Calculated properties

crystal; symmetry; functional; result
GaSi3; Cmce; r²SCAN; "calculated density 3.17 g/cm³; formation energy with respect to competing phases 30 meV atom⁻¹; cohesive energy 4.18 eV/atom; total DOS at the Fermi energy 0.11 per eV per atom"
As2 Ca1 Ge2; P-1, triclinic; r²SCAN; "calculated density 4.52 g/cm³; cohesive energy 3.46 eV/atom; total DOS at the Fermi energy 0.07 per eV per atom"
Mn11 N20 Si9; I-4, tetragonal; r²SCAN; "calculated density 4.45 g/cm³; formation energy with respect to competing phases 24 meV atom⁻¹; cohesive energy 5.31 eV/atom; total DOS at the Fermi energy 0.03 per eV per atom"
nickel tellurite (NiTeO3); P6_3, hexagonal; r2SCAN+U; "calculated density 5.46 g/cm³; formation energy with respect to competing phases 33 meV atom⁻¹"
V2AuGe; P1; r²SCAN; "calculated density 10.16 g/cm³; formation energy with respect to competing phases 66 meV atom⁻¹; cohesive energy 4.42 eV/atom; total DOS at the Fermi energy 0.47 per eV per atom"
Ge1 O5 Zn3; R-3m, rhombohedral; r²SCAN; "calculated density 6.27 g/cm³; formation energy with respect to competing phases 52 meV atom⁻¹; cohesive energy 4.18 eV/atom"
Zr3Se5; Fddd; r2SCAN+rVV10; "calculated density 5.82 g/cm³; formation energy with respect to competing phases 5 meV atom⁻¹; cohesive energy 5.52 eV/atom; total DOS at the Fermi energy 0.37 per eV per atom"
F1 O8 P1 V4; P4/n, tetragonal; r2SCAN+U; "calculated density 3.73 g/cm³; formation energy with respect to competing phases 78 meV atom⁻¹"
Sr4Y2(Se2)(P2Se6)Se4; P1; r²SCAN; "calculated density 4.17 g/cm³; formation energy with respect to competing phases 45 meV atom⁻¹; cohesive energy 4.18 eV/atom"
Al1 As2 Ti1; Pnma, orthorhombic; r2SCAN+rVV10; "calculated density 4.87 g/cm³; formation energy with respect to competing phases 328 meV atom⁻¹; cohesive energy 4.21 eV/atom; total DOS at the Fermi energy 0.31 per eV per atom"
Ir1 O5 W1; P-1, triclinic; r2SCAN+rVV10; "calculated density 9.76 g/cm³; formation energy with respect to competing phases 112 meV atom⁻¹; cohesive energy 5.96 eV/atom; total DOS at the Fermi energy 0.29 per eV per atom"
Cu1 S2 Y1; I-42d, tetragonal; r²SCAN; "calculated density 3.89 g/cm³; formation energy with respect to competing phases 219 meV atom⁻¹; cohesive energy 4.87 eV/atom"
O5 Ti4; I4/m, tetragonal; r2SCAN+U; "calculated density 4.74 g/cm³; formation energy with respect to competing phases 14 meV atom⁻¹"
Ba1 Ca1 Ir1 O6 Ra1; F-43m, cubic; r²SCAN; "calculated density 7.70 g/cm³; cohesive energy 5.32 eV/atom"
Co1 Pd3 Se4; P4_2/m, tetragonal; r²SCAN; "calculated density 7.39 g/cm³; formation energy with respect to competing phases 82 meV atom⁻¹; cohesive energy 3.68 eV/atom"
O6 Si1 W2; Fddd, orthorhombic; r²SCAN; "calculated density 9.41 g/cm³; formation energy with respect to competing phases 225 meV atom⁻¹; cohesive energy 6.37 eV/atom; total DOS at the Fermi energy 0.08 per eV per atom"